Computed values

compound & symmetry & system & functional & remark & result \\
\hline
ZrTi3C2Se2 & P3m1 & V substituting for Ti (site 3 of 3), 16.7% V & r2SCAN & - & calculated gap between filled and empty levels 0.000 eV \\
rhombohedral AlSc6N7 & No. 166 & Ge_N center (site 1 of 4), 14.3% Ge substitution & LDA (VWN) & - & calculated gap between filled and empty levels 0.000 eV \\
tetragonal ordered Cd0.5Zn0.5SnAs2 & No. 82 & - & BEEF-vdW & - & calculated gap between filled and empty levels 0.000 eV \\
rhombohedral Sb2Se2Te & No. 160 & Re_Sb center (next to 6 Se), 7.14% Re substitution & r2SCAN & - & calculated gap between filled and empty levels 0.000 eV \\
tetragonal PtBa3O4 & No. 139 & Fe_Pt center, substituted fraction x = 1/4 & HSE12 & - & calculated gap between filled and empty levels 2.437 eV; net spin moment of the cell 2 μB; largest spin moment on one atom 2.141 μB \\
trigonal SnTiZrSe6 & No. 156 & In_Sn center, substituted fraction x = 1/4 & LDA & - & calculated gap between filled and empty levels 0.000 eV \\
hexagonal chromium disilicide & - & Bi_Si center, substituted fraction x = 1/18 & DD-r2SCANH & doubtful: the k-mesh, or the interpolation on it, may be too coarse & calculated gap between filled and empty levels 0.131 eV \\
monoclinic Zr3Mg2O8 & No. 12 & substitutional vanadium impurity at the Zr site (site 2 of 2), substituted fraction x = 1/6 & CAM-B3LYP & - & calculated gap between filled and empty levels 6.463 eV; net spin moment of the cell 1 μB; largest spin moment on one atom 0.846 μB \\
KInW2O8 & P-3m1 & neutral O vacancy (1-fold site), 36-atom cell & HSE06 & - & calculated gap between filled and empty levels 3.210 eV \\
In2S3 & R-3c & Ag substituting for In, 1 in 16 & LDA & - & calculated gap between filled and empty levels 0.000 eV \\
ScZn2BiO6 & R3 & - & HSE06 & - & calculated gap between filled and empty levels 2.922 eV \\
orthorhombic ordered InP0.25As0.75 & No. 31 & V_As[0] center (site 1 of 3), cell size N_atoms = 32 & PBEsol & - & calculated gap between filled and empty levels 0.000 eV \\
beta-tungsten disilicide & - & Rh_Si center, substituted fraction x = 1/18 & r2SCAN & - & calculated gap between filled and empty levels 0.000 eV \\
cubic Rh3HfB & No. 221 & V_Hf[0] center, cell size N_atoms = 35 & r2SCAN+rVV10 & doubtful: the moment doesn't fit the electron count, so bands are partly filled on this k-mesh & calculated gap between filled and empty levels 0.000 eV \\
In5AlAs6 & P31m & neutral In vacancy (site 1 of 2), 36-atom cell & PBEsol & doubtful: the moment doesn't fit the electron count, so bands are partly filled on this k-mesh & calculated gap between filled and empty levels 0.000 eV \\
tetragonal Zr3SiO8 & No. 121 & V_Zr[0] center (4-fold site), cell size N_atoms = 24 & M11 & - & calculated gap between filled and empty levels 7.914 eV; net spin moment of the cell 4 μB; largest spin moment on one atom 0.719 μB \\